Crystal  Case  Method  Minimum center–ligand bond length r(Ge–O) [angstrom]  Largest Ge–O separation between centre and ligand [angstrom]  Minimum O-Ge-O angle [deg]  Maximum O–Ge–O valence angle [deg]
gaseous Ge(OAc)2  name: bis(acetato)germanium  ωB97X-D3(BJ)  1.963  2.228  62  133